Calculated properties

rhombohedral In2Al5As5Sb2 (space group R3m, No. 160), -2% biaxial strain in the (0001) plane
functional: PBE
cell volume per atom: 26 Å3/atom

SnGe (space group P63mc), +1.6% uniaxial strain along [11-20]
functional: GFN1-xTB (tight binding)
cell volume per atom: 28 Å3/atom